DFT results

compound; case; theory; remark; result
subsurface O migration toward the (10-11) surface of Ru; initial state: most stable site 2.15–4.3 Å deep, final state: most stable subsurface site down to 2.15 Å, moving atom: the most weakly adsorbed of 3 O per cell (4.5 nm⁻²), others remain adsorbed; BEEF-vdW + harmonic transition-state theory on rescaled rev-vdW-DF2 geometries and vibrations; not checked against measurements; "log₁₀[k(200 °C)/s⁻¹] -1.2; log₁₀[k(300 °C)/s⁻¹] 1.3; log₁₀[k(400 °C)/s⁻¹] 3.1"
a-SiO_x with x = 1.75 (simulation cell: Si40O70); reaction Si-Si + NH3 → Si-NH2 + H-Si of one molecule with one Si-Si bond, attack at Si bearing 2 O and 2 Si, leaving Si bearing 3 O and 1 Si at 103°, 112° and 117° to the reacting bond, one 2.37 Å bond chosen for low transition-state energy; transition-state theory on r2SCAN+rVV10; "not checked against measurements; the glass is a bond-switching model; other bonds change too; may be several orders of magnitude too high; no tunnelling or back reaction"; "lg k at 25 °C (rate constant k in s⁻¹, reactant molecule already beside the bond) -27.3; log10 per-bond rate (s⁻¹, equilibrated with 1 bar of gas, 25 °C) -29.3"
B diffusion into the stepped Ir(211) surface; 1.4 boron atoms nm⁻², surface to subsurface (depth ≤ 2.15 Å), most stable site in each region; r2SCAN+rVV10 + harmonic transition-state theory on rescaled rev-vdW-DF2 geometries and vibrations; "not checked against measurements; the saddle leads to a state with a displaced host atom"; "log₁₀[k(200 °C)/s⁻¹] -6.5; log₁₀[k(300 °C)/s⁻¹] -3.0; log₁₀[k(400 °C)/s⁻¹] -0.6"
amorphous As2Se3; reaction Se-Se + HCl → Se-Cl + H-Se of one molecule with one Se-Se bond, at one 2.36 Å bond picked for a low transition state, with the attacked Se bonded to 1 Se and 1 As, and the leaving Se to 1 Se and 1 As at an angle of 99° to the bond; transition-state theory on r2SCAN+rVV10; "not checked against measurements; a learned potential made the glass; other bonds change too; may be several orders of magnitude too high; the highest of 2 saddles; rough, as the saddle's unstable mode wasn't resolved; a higher saddle may lie on the way; no tunnelling or back reaction"; "lg k at 25 °C (rate constant k in s⁻¹, reactant molecule already beside the bond) 0.3; log10 per-bond rate (s⁻¹, equilibrated with 1 bar of gas, 25 °C) -10.9"
F diffusion toward the bulk at the Al-terminated NiAl(100) surface; 10.6 F/nm² (7/cell), weakest-bound adatom, surface → subsurface (≤ 2.15 Å deep), most stable site of each, rest on the surface; r2SCAN+rVV10 + harmonic transition-state theory on rescaled rev-vdW-DF2 geometries and vibrations; "not checked against measurements; metastable, as a structure with a displaced host atom lies lower; a lower minimum on the outer side makes the barrier from there higher; rough, as the saddle is mainly a motion of other atoms; the saddle leads to a state with a displaced host atom"; "log₁₀[k(200 °C)/s⁻¹] -10.9; log₁₀[k(300 °C)/s⁻¹] -6.9; log₁₀[k(400 °C)/s⁻¹] -4.1"
outward diffusion of F at the Sc-terminated ScSi(010) surface; axes c < a < b, the most weakly bound atom of an adsorbed layer of 5.2 F atoms/nm² (3 per cell), with the others left on the surface, from its most stable site up to 2.15 Å deep to that on the surface; rev-vdW-DF2 + harmonic transition-state theory; "not checked against measurements; a lower route may have been missed; the saddle leads to a state with another adatom moved"; "log₁₀[k(200 °C)/s⁻¹] 10.6; log₁₀[k(300 °C)/s⁻¹] 11.0; log₁₀[k(400 °C)/s⁻¹] 11.3"
a-SiO2 (normal density, bond-switching model); reaction Si-O + H2 → Si-H + H-O of one molecule with one Si-O bond, attack on Si bonded to 4 O, cleaving one 1.64 Å bond to O that bridges 2 Si at 143°, site chosen for low product energy; transition-state theory on r2SCAN+rVV10; "not checked against measurements; the glass is a bond-switching model; may be several orders of magnitude too high; no tunnelling or back reaction"; "lg k at 25 °C (rate constant k in s⁻¹, reactant molecule already beside the bond) -28.2; log10 per-bond rate (s⁻¹, equilibrated with 1 bar of gas, 25 °C) -29.6"
inward diffusion of N at the Si-terminated NbSi2(10-12) surface; the most weakly bound atom of an adsorbed layer of 4.9 N atoms/nm² (5 per cell), with the others left on the surface, from its most stable site on the surface to that up to 2.15 Å deep; BEEF-vdW + harmonic transition-state theory on rescaled rev-vdW-DF2 geometries and vibrations; not checked against measurements; "log₁₀[k(200 °C)/s⁻¹] 1.8; log₁₀[k(300 °C)/s⁻¹] 3.8; log₁₀[k(400 °C)/s⁻¹] 5.2"